Calculated properties

PBEsol+U run on ordered CuIn0.5Al0.5S2 [I-42m] finished: wavenumber of the lowest-lying optical phonon at the Brillouin zone centre (negative if imaginary) = 73.10 cm^-1
r2SCAN run on Pd3 Sr1 Zn2 [P6/mmm] finished: D(E) averaged from about 0.4 eV below to about 0.4 eV above E_F = 0.301 states/eV per atom, highest zone-center phonon frequency of the computed cell = 244.4 cm^-1
MS2 run on Te1 Ti2 [I4/mmm] finished: D(E) averaged from about 0.2 eV below to about 0.2 eV above E_F = 0.709 states/eV per atom, mean magnitude of the group velocity on the Fermi surface = 4.085 10⁵ m/s
LDA run on Ge1 Li2 Pb1 S3 Se1 [Cm] finished: average volume per atom = 20.5 Å^3/atom